Calculated properties

cubic zinc sulfide, sulfur vacancy defect (Vac$_\text{S}$), charge 0, atom: S with 4 Zn at 2.26 to 2.36 Å, 3.8 Å from the defect / HSE06 ΔSCF on r2SCAN geometries (remark: such values missed their lab check, which had only other elements) / S 2p XPS chemical shift relative to the defect-free host 0.21 eV
monoclinic HfO2 in P21/c, S on O's site next to Sc on Hf's site, charge -1, on the O site with 3 Hf at 2.04 to 2.14 Å, atom: S with 1 Sc at 2.35 Å, 4 Hf at 2.37 to 3.15 Å and 8 O at 2.72 to 3.03 Å, part of the defect / PBEsol ΔSCF on r2SCAN geometries (remark: such values missed their lab check, which had only other elements) / S 2p XPS chemical shift vs. S on the O site (q = 0) -0.40 eV
a-SiO$_{2}$/1L-MoS$_{2}$ heterostructure, S atom (bonded to 3 Mo at 2.35 to 2.36 Å; 1.0 Å from the defect's centre; 1.8 Å into the monolayer MoS2 from the interface) at an S vacancy (charge +1; spin moment 1 μB; 1.5 Å into the monolayer MoS2 from the interface) in a stack / r2SCAN ΔSCF on HSE06+D3(BJ) geometries (remark: atoms' shifts narrowly missed their lab check; one small model of the interface; the mean of any spin-split line; includes a wider rearrangement of the stack; atoms move off their sites) / ΔE$_{B}$(S 2p) relative to the same atom in the defect-free system 0.22 eV
zinc-blende gallium arsenide in F-43m, pair made of a beryllium atom occupying a gallium lattice site and a sulfur atom occupying an arsenic lattice site (Be$_\text{Ga}$–S$_\text{As}$), charge 0, atom: S with 1 Be at 2.29 Å and 3 Ga at 2.47 Å, part of the defect / PBEsol ΔSCF on r2SCAN geometries (remark: such values missed their lab check, which had only other elements; one k-point can split like atoms by about 0.3 eV) / S 2p XPS chemical shift vs. S on the As site (q = +1) -0.26 eV
2H-molybdenum disulfide, pair made of a niobium atom occupying a molybdenum lattice site and a hydrogen interstitial (Nb$_\text{Mo}$–H$_\text{i}$), 2H polytype, at the measured lattice, charge 0, atom: S with 2 Mo at 2.41 Å and 1 Nb at 2.43 Å, 2.4 Å from the defect / HSE06 ΔSCF on r2SCAN geometries (remark: such values missed their lab check, which had only other elements) / S 2p XPS chemical shift relative to the defect-free host -0.31 eV
amorphous HfO2 on monolayer MoS2, S atom (bonded to 3 Mo at 2.35 to 2.36 Å; 3.1 Å from the defect's centre; 1.6 Å into the monolayer MoS2 from the other interface) at an S vacancy (charge +1; spin moment 1 μB; 1.5 Å into the monolayer MoS2 from the interface) in a stack / HSE06 ΔSCF on HSE06+D3(BJ) geometries (remark: atoms' shifts narrowly missed their lab check; one small model of the interface; the mean of any spin-split line; includes a move of the unpaired electrons, which photoemission may not show) / S 2p core-level binding-energy shift relative to the mean line inside the defect-free monolayer MoS$_{2}$ 0.16 eV
4H-SiC in P63mc, S on C's site next to interstitial N, 4H polytype, charge +1, on the C site with 4 Si at 1.88 to 1.90 Å, atom: S with 4 Si at 2.14 to 2.19 Å and 1 N at 2.64 Å, part of the defect / r2SCAN ΔSCF (remark: such values missed their lab check, which had only other elements) / S 2p XPS chemical shift vs. S on the C site (q = +2) -0.63 eV / S 2p initial-state CLS vs. S_C (q = +2) -0.64 eV / final-state component of the S 2p CLS (vs. S_C with q = +2) 0.01 eV